Calculated properties

[r2SCAN with spin–orbit coupling] Ba2Sr(PO4)2 [R-3m, rhombohedral], free holes: thermopower at room temperature for a doping level of 1e+18 cm⁻³ = 683 μV K⁻¹, thermopower at room temperature for a doping level of 1e+19 cm⁻³ = 486 μV K⁻¹, thermopower at room temperature for a doping level of 1e+20 cm⁻³ = 293 μV K⁻¹, thermopower at room temperature for a doping level of 1e+21 cm⁻³ = 126 μV K⁻¹
[r²SCAN] CuPtF6 [Cc, monoclinic]: highest lattice vibrational frequency = 628 cm^-1, ωLO,max at Γ = 628 cm^-1, ⟨ωph⟩ = 301 cm^-1, Debye temperature from the first moment of the phonon density of states = 577 K, largest frequency gap in the phonon band structure = 87 cm^-1, ZPE = 55.9 meV atom⁻¹
[r2SCAN+U and HSE06] FeP3O9 [Cc, monoclinic]: C11 = 136 GPa, C12 = 35.3 GPa, C13 = 18.3 GPa, C22 = 118 GPa, C23 = 31.0 GPa, C33 = 98.3 GPa
[r²SCAN] hexagonal YGaO3 [P63cm], at 600 K: heat-carrier mean free path (median) = 44 nm, median group velocity of heat-carrying phonons = 3.9 km/s, median relaxation time τ of the heat carriers = 8.2 ps
[r²SCAN] CdSiAsP [Cc, monoclinic] (remark: signs depend on the cell's orientation): r13 (ionic) = 0.08 pm/V, r23 (ionic) = -0.06 pm/V, r51 (ionic) = -0.08 pm/V, r42 (ionic) = 0.09 pm/V, r11 (ionic) = -0.08 pm/V, r31 (ionic) = 0.02 pm/V
[r²SCAN] NbOF3 [P2_12_12_1, orthorhombic]: Kurtz–Perry effective second-harmonic generation coefficient dKP = 0.21 pm/V, max. d_SHG (all polarizations parallel) = 0.28 pm/V, Miller's delta = 0.023 pm/V
[r²SCAN] SrNi2Ge2 [I4/mmm, tetragonal]: bulk resistivity at room temperature = 39.0 μΩ·cm
[r2SCAN+U] Ga4V2O9 [P-3c1, trigonal]: thermal expansion coefficient along the a axis at room temperature = 9.0 ×10⁻⁶ K⁻¹, axial thermal expansivity (1/b)(db/dT) at room temperature = 9.0 ×10⁻⁶ K⁻¹, linear thermal expansion coefficient along the c axis at room temperature = 1.8 ×10⁻⁶ K⁻¹
[r²SCAN] β-SnB4O7, absolute temperature 300 K: lattice contribution to the thermal conductivity = 6.8 W/m·K, lattice thermal conductivity without isotope scattering = 7.0 W/m·K, lattice thermal conductivity κL for 100 nm grains = 5.3 W/m·K, thermal diffusivity due to phonons = 2.7 mm²/s, volumetric specific heat at constant volume = 2.53 MJ/(m³ K), heat-capacity-weighted anharmonic phonon linewidth as a percentage of frequency = 1.1
[r²SCAN] ZrGe [Pnma]: thermal expansion coefficient along the a axis at room temperature = 9.9 ×10⁻⁶ K⁻¹, axial thermal expansivity (1/b)(db/dT) at room temperature = 10.9 ×10⁻⁶ K⁻¹, linear thermal expansion coefficient along the c axis at room temperature = 7.2 ×10⁻⁶ K⁻¹
[r2SCAN and r2SCAN+rVV10] As2TeSe2 [R3m, rhombohedral]: high-frequency relative permittivity = 31.4, ionic dielectric constant = 668, refractive index = 5.61, double refraction = 1.946, optical reflectivity at photon energies below Eg = 0.486, optical polarizability = 26.9 Å³ per formula unit
[r2SCAN+rVV10 and r2SCAN] CaY2Se2S2 [P2/m]: strongest IR peak position = 176 cm^-1, IIR of the strongest band = 589 km/mol, IR intensity summed over all modes = 3039 km/mol, highest polar longitudinal optical phonon frequency = 348 cm^-1